MgTaN2 [I41/amd] / rev-vdW-DF2 / electronic density of states near the Fermi level (within about 0.2 eV) 0.214 states/eV per atom
Cu2P, (111) thin film, approx. thickness 12 Å, Ir instead of the outermost Cu / HSE06 / electronic density of states near the Fermi level (within about 0.2 eV) 0.367 states/eV per atom